quadruple perovskite YFe4Cu3O12 (Im-3), neutral Fe vacancy, 40-atom cell, from the pure elements / DFT (r2SCAN) (remark: doubtful) / energy of formation: 4.84 eV
AuSbS₂ (P1̄, triclinic), substitutional cadmium on the antimony site (Cd_Sb), on 1 of 8 sublattice sites / AM05 (remark: doubtful: it includes the strain energy of another functional's geometry) / energy of substitution: 0.52 eV
HfZrTi₂Ni₄Si₄ (Cm, monoclinic) / DFT (r2SCAN) / density: 6.771 g/cm3 / average nearest-neighbor distance: 2.486 angstrom / unit-cell parameter a: 7.046 angstrom / lattice parameter b: 7.248 angstrom / unit-cell parameter c: 7.067 angstrom / ∠(a, c) of the conventional cell: 104.4 degrees
Y-Co-Ag compound Y₄CoAg (C2/c, monoclinic), (010) slab, t_film = 12.1 Å / DFT (r2SCAN) (remark: doubtful: it includes the strain energy of another functional's geometry) / surface formation energy: 0.87 J m-2
La6BiSe5 (C2/m) / DFT (PBEsol) / volume: 28.6 Å³/atom
beryllium silver iodide (BeAg₂I₄) (I4̄2m, tetragonal) / DFT (PBEsol) / ΔE_f: -0.53 eV per atom
Co-Au-Ag-Sn compound CoAuAgSn₂ (P3m1, trigonal), neutral gold vacancy (V_Au), 30 atoms per supercell, pure elements as reference / MACE-MPA-0 (machine-learned potential) / energy of formation: 0.55 eV
Zn3SnSi2O9 (C2) / sX-LDA / calculated energy band gap: 3.49 eV